Calculations on Pt on Al's site in α-Al2O3 in R-3c (charge -1, spin 1, about C3 symmetry, nucleus: Al with 6 O at 1.89 to 1.95 Å, 2.71 Å from the atom with the most spin) with PBEsol on HSE06 geometries yield a quadrupole coupling eQVzz/h of ²⁷Al of 2.16 MHz and a net spin on the atom (in its Voronoi cell) of -0.003 electrons.